{"formula": "interstitial H near the interface of amorphous Al2O3 on amorphous InGa3Zn2O8", "case": "1.9 Å into the amorphous Al2O3 from interface 1, bonded to 1 O at charge +1, bonded to 1 Ga at charge -1", "xc": "hybrid DFT (HSE06)", "remark": "one site in one model; one charge is only metastable; its depth differs with its charge; this method missed its lab check", "(+1/-1) charge transition level above the a-InGa3Zn2O8 VBM [eV]": 3.52, "E_CBM(a-InGa3Zn2O8) − ε(+1/-1) [eV]": -0.66, "(+1/-1) charge transition level above the a-Al2O3 VBM [eV]": 3.23, "E_CBM(a-Al2O3) − ε(+1/-1) [eV]": 2.21}
{"formula": "H_i near the a-HfO2/a-InGa3Zn2O8 interface", "case": "3.4 Å into the amorphous HfO2 from interface 2, bonded to 1 O at charge +1, bonded to 2 Hf at charge -1", "xc": "TASK", "remark": "one site in one model; a metastable level in HSE06; the same calculation in HSE06 missed its lab check", "(0/-1) charge transition level above the a-InGa3Zn2O8 VBM [eV]": 1.04}